a single Ta adatom at a close-packed step on vicinal Rh(100) was studied in r2SCAN+rVV10 (remark: this method missed its lab check on metal adatoms; the program warned about an electronic state; the slab's magnetism may be an artefact), where its adsorption energy at the step's foot, from the free atom (negative if bound) equals -9.497 eV.